Calculated properties

Ti4GaN2 in No. 63, (131) facet / r2SCAN / surface energy: 2.13 J/m²
ordered CuGa0.5Al0.5Te2 in No. 82, neutral V_Te, Te-rich / r2SCAN+rVV10 / defect formation energy: 2.96 eV
CsY16Ni14Bi14Te4 in No. 6 / r2SCAN+rVV10 / volume: 25.3 Å³ per atom
L10 CoNi in No. 123, (101) facet / r2SCAN / surface energy: 2.28 J/m²
KPa2ScP4 in R-3m, (0001) surface / r2SCAN / work function: 1.50 eV
LiAgZnGaAlS5 in No. 4 / HSE06 / calculated band gap: 3.38 eV
Ti4In2C3 in P-3m1 / r2SCAN, with faces that a learned potential relaxed and DFT didn't / formation energy of a 5 nm particle, from slabs that a learned potential relaxed and DFT didn't: -0.602 eV per atom
Er11Ni8Bi11 in No. 5 / r2SCAN+rVV10 / density: 10.95 g/cm³ / energy above competing phases: 23 meV/atom / states at Fermi level: 0.10 per eV per atom
LiAlC in No. 186 / r2SCAN / density: 2.59 g/cm³ / energy above competing phases: 170 meV/atom / cohesive energy: 4.32 eV/atom
AgAu2Al3O6 in No. 12, (13-1) facet / r2SCAN / ionization potential: 5.08 eV
LaTa4O12 in No. 229 / r2SCAN / shear modulus: 117 GPa / Young's modulus: 297 GPa
lithium indium oxide (LiInO2) in No. 141 / r2SCAN / energy of formation: -1.95 eV per atom